First-principles data

Crystal & Case & Theory & Remark & Fractional surface coverage by the molecules' van der Waals spheres & Largest opening diameter [Å] & Mean h$_{top}$ of the molecules, measured from the surface [Å] \\
\hline
bare (110) face of molybdenum & full inhibitor layer of butyltrihydroxysilane (bound by Si(nBu)(OH)3 → SiC4H11O3* + ½ H2), 1.54 nm² cell, 5.2 molecules per nm² & r²SCAN+rVV10 & its electronic state is in doubt; some protons have moved & 1 & 0.0 & 8.9 \\
bare (110) face of tungsten & inhibitor layer of 3-hexyne (bound by hexyne → C6H9* + ½ H2), 1.48 nm² cell, 0.7 molecules per nm² & r²SCAN+rVV10 & - & 0.23 & 8.4 & 4.7 \\
amorphous SiO2 with 4.1 OH per nm² & inhibitor layer of 1-hexyne (bound by BuCCH + H* → C6H11*), 1.45 nm² cell, 0.7 molecules per nm² & r²SCAN+rVV10 & one patch of a glass that a learned potential made; the slab has a lower form; this layer may not form & 0.26 & 9.1 & 2.1 \\
bare Cu(111) & inhibitor layer of tris(dimethylamino)(methyl)silane (bound by SiMe(NMe2)3 → SiC7H20N3* + ½ H2), 1.48 nm² cell, 0.7 molecules per nm² & r²SCAN+rVV10 & this layer may not form & 0.35 & 6.7 & 6.7 \\
hydroxylated m-ZrO$_2$($\bar{1}$11), bridging OH coverage 4.5 nm⁻² & inhibitor layer of 3-hexyne (bound by hexyne + H* → C6H11*), 1.33 nm² cell, 0.8 molecules per nm² & r²SCAN+rVV10 & sensitive to the site; this layer may not form & 0.26 & 7.5 & 3.9 \\
AlN(0001) with 0.75 ML NH$_2$ + 0.25 ML NH$_3$ on the surface Al atoms & full inhibitor layer of butylphosphonic acid (bound by BuPO3H2 → PC4H10O3* + H*), 1.00 nm² cell, 4.0 molecules per nm² & r²SCAN+rVV10 & some protons have moved; the polar slab has an unscreened field; this layer may not form & 0.98 & 0.9 & 8.2 \\
OH-terminated amorphous Al$_2$O$_3$ (7.2 OH nm⁻²) & inhibitor layer of phenol (bound by phenol + OH* → C6H5O* + H2O), 1.11 nm² cell, 0.9 molecules per nm² & r²SCAN+rVV10 & one patch of a glass that a learned potential made; the slab has a lower form & 0.33 & 7.6 & 1.5 \\
bare (0001) face of ruthenium & inhibitor layer of acetylacetone (enol) (bound by Hacac → C5H7O2* + ½ H2), 1.57 nm² cell, 0.6 molecules per nm² & r²SCAN+rVV10 & - & 0.25 & 8.7 & 3.7 \\
amorphous Si3N4 with 4.3 NH2 and 4.3 NH per nm² & inhibitor layer of benzotriazole (bound by benzotriazole + NH2* → C6H4N3* + NH3), 1.16 nm² cell, 0.9 molecules per nm² & r²SCAN+rVV10 & one patch of a glass that a learned potential made; the slab has a lower form & 0.25 & 9.0 & 4.6 \\
clean TiN(100) surface & inhibitor layer of thiophene (bound by thiophene → C4H3S* + ½ H2), 1.78 nm² cell, 0.6 molecules per nm² & r²SCAN+rVV10 & its electronic state is in doubt; this layer may not form & 0.15 & 12.9 & 4.7 \\
OH-terminated amorphous HfO$_2$ (6.7 OH nm⁻²) & inhibitor layer of hexanethiol (bound by HexSH + OH* → C6H13S* + H2O), 1.19 nm² cell, 0.8 molecules per nm² & r²SCAN+rVV10 & one patch of a glass that a learned potential made & 0.36 & 6.5 & 2.8 \\
bare (111) face of platinum & inhibitor layer of trimethoxy(propyl)silane (bound by Si(nPr)(OMe)3 → SiC6H15O3* + ½ H2), 1.67 nm² cell, 0.6 molecules per nm² & r²SCAN+rVV10 & - & 0.31 & 7.9 & 6.3 \\
hydrogen-passivated Si$_{0.5}$Ge$_{0.5}$(100)-(2×1) surface with a single H on every dimer atom & inhibitor layer of aniline (bound by aniline → C6H6N* + H*, opening a bond of the surface), 1.22 nm² cell, 0.8 molecules per nm² & r²SCAN+rVV10 & this layer may not form & 0.29 & 8.2 & 4.9 \\
Cu2O(100) with 5.6 bridging OH per nm² (a model of copper's native oxide) & inhibitor layer of (dimethylamino)trimethylsilane (bound by SiMe3(NMe2) + H* → SiC3H9* + C2H7N), 1.43 nm² cell, 0.7 molecules per nm² & r²SCAN+rVV10 & - & 0.23 & 9.9 & 3.3 \\
OH-terminated amorphous TiO$_2$ (4.1 OH nm⁻²) & inhibitor layer of butanethiol (bound by BuSH + OH* → C4H9S* + H2O), 1.46 nm² cell, 0.7 molecules per nm² & r²SCAN+rVV10 & one patch of a glass that a learned potential made & 0.24 & 8.5 & 1.1 \\